DFT results

Fr2MnTiS4 (Fddd) by HSE06 -> calculated direct gap E<sub>g</sub>^dir 2.82 eV, bandgap calculated with spin–orbit coupling (SOC) 2.31 eV